Computed values

tetragonal Cu₂MgNd₂ (#127) / r²SCAN / centroid of the Nd-projected phonon DOS: 85 cm-1 / centroid of the Mg-projected phonon DOS: 177 cm-1 / centroid of the Cu-projected phonon DOS: 114 cm-1